PBE gives ZrO<sub>2</sub> [P4/nmm] a density of 6.38 g/cm³, an E<sub>compound</sub> − E<sub>competing</sub> phases of 208 meV/atom and an atomization energy per atom of 7.36 eV atom⁻¹. In the lab, ZrO2 (baddeleyite, P21/c) shows a density of 5.89 g/cm³ (specific gravity). In the lab, ZrO2 (phase not stated) shows a cohesive energy of 7.7 eV per atom (heat of atomization, solid oxide).